{"compound": "monoclinic CuGe2O6Pb", "space_group": "P21/c", "method": "r2SCAN+U", "mass density [g/cm^3]": 6.70, "E_compound − E_competing phases [meV/atom]": 28}
{"compound": "orthorhombic copper magnesium selenide CuMg2Se6", "space_group": "Pbca", "method": "r2SCAN+rVV10", "heat of formation [eV per atom]": -0.7}
{"compound": "orthorhombic Br3S3TiZr2", "space_group": "Pmmn", "method": "r2SCAN+rVV10", "bulk modulus K [GPa]": 36}
{"compound": "orthorhombic In3PS3", "space_group": "C2221", "method": "DFT-HSE06", "magnetization M [μB/atom]": 0.0}
{"compound": "trigonal Bi4Pb7Se2Te11", "space_group": "P-3m1", "method": "DFT-HSE06", "calculated direct band gap [eV]": 0.70}
{"compound": "tetragonal molybdenum silicide Mo11Si5", "space_group": "I422", "method": "DFT-r2SCAN", "mass density [g/cm^3]": 8.46, "cohesive energy [eV per atom]": 5.54, "DOS at the Fermi level [per eV per atom]": 0.673}
{"compound": "Sn4O2IBrF2", "space_group": "Pmna", "method": "MS2", "magnetization M [μB/atom]": 0.0}
{"compound": "In2Te3S2", "space_group": "C2/m", "system": "temperature: 300, bands: hse06, carriers: electrons, doping: 19", "method": "AMSET without the carriers' screening of phonons (r2SCAN's bands fitted to HSE06's, with spin-orbit coupling)", "Seebeck coefficient calculated with AMSET at 300 K and an electron concentration of 10¹⁹ cm⁻³ [uV/K]": -169, "peak n-type thermoelectric power factor S²σ at 300 K from AMSET [μW/(cm K²)]": 6.5, "maximum n-type power factor along the best axis at 300 K (AMSET) [μW/(cm K²)]": 10.4, "AMSET peak σS² along the most favourable axis divided by σS² along the least favourable axis at equal n-type doping and 300 K": 3.1, "maximum n-type thermoelectric figure of merit at 300 K for an assumed κL": 0.16}
{"compound": "Sr2EuMgSi2O8", "space_group": "P2/c", "method": "DFT-r2SCAN", "volume [A^3/atom]": 13}
{"compound": "rhombohedral BrCl3In3", "space_group": "R3c", "method": "r2SCAN+rVV10", "magnetization M [μB/atom]": 0.0}
{"compound": "DyAlB4", "space_group": "Cmmm", "method": "DFT-r2SCAN", "heat of formation [eV per atom]": -0.6}
{"compound": "forsterite (Mg2O4Si)", "space_group": "Pnma", "measured": "density 3.222 g/cm³ (forsterite, 298 K, specific gravity)", "method": "r2SCAN+rVV10", "mass density [g/cm^3]": 3.27, "E_compound − E_competing phases [meV/atom]": -23, "cohesive energy [eV per atom]": 5.95}
{"compound": "CaB4", "space_group": "Pnma", "method": "r2SCANh", "volume [A^3/atom]": 10}
{"compound": "ZnGa2SnN4", "space_group": "Pc", "method": "r2SCANh", "magnetization M [μB/atom]": 0.0}
{"compound": "tetragonal cesium gallium phosphide CsGaP", "space_group": "P42/mcm", "method": "DFT-r2SCAN", "heat of formation [eV per atom]": -0.4}
{"compound": "trigonal Ge2O7Tl6", "space_group": "P-3", "method": "DFT-HSE06", "assured electron complexity factor (HSE06)": 1.1, "assured electron density-of-states effective mass (HSE06) [mₑ]": 0.44, "minimum vertical separation between the two lowest conduction bands near the CBM (HSE06, up to 5 eV) [eV]": 0.33, "larger of the average electron and hole effective masses in HSE06 [mₑ]": 1.14}
{"compound": "CdI2-type S2Si", "measured": "S2Si (Ibam): formation enthalpy -250.6 kJ/mol, or -0.8658 eV/atom (298 K)", "method": "r2SCAN+D4", "heat of formation [eV per atom]": -0.7}
{"compound": "orthorhombic As6NaRb6YZr2", "space_group": "Ibam", "method": "DFT-r2SCAN", "heat of formation [eV per atom]": -0.9}
{"compound": "Pd5InAs", "space_group": "P4/mmm", "method": "r2SCAN, from the Fermi surface", "mean intraband plasma frequency [eV]": 3.28}
{"compound": "tetragonal Ga2MgN4Si", "space_group": "I-42m", "system": "(102) slab", "method": "DFT-r2SCAN", "E_vac − E_VBM [eV]": 5.3}
{"compound": "trigonal PoSe3", "space_group": "P-3m1", "method": "HSE06 with spin-orbit coupling", "SOC-included electronic gap at the HSE06 level [eV]": 0.08, "signed inversion gap at the HSE06 level (positive if normal, negative if inverted) [eV]": -0.17, "topological bandgap Eg,topo (HSE06) [eV]": 0.08}
{"compound": "V2Fe4GeSi", "space_group": "R-3m", "method": "DFT-r2SCAN", "shear modulus μ [GPa]": 117, "elastic modulus (E) [GPa]": 291}
{"compound": "orthorhombic Al6O20SiTe3", "space_group": "Cmmm", "method": "DFT-r2SCAN", "magnetization M [μB/atom]": 0.0}
{"compound": "TlInGaPb3", "space_group": "P4/nmm", "method": "DFT-r2SCAN", "heat of formation [eV per atom]": 0.0}